DFT results

AM05 predicts that ordered Mg0.4Zn0.6S0.6Te0.4 (No. 160) (-1% uniaxial strain along [1-100]) has a calculated bandgap energy of 0.70 eV.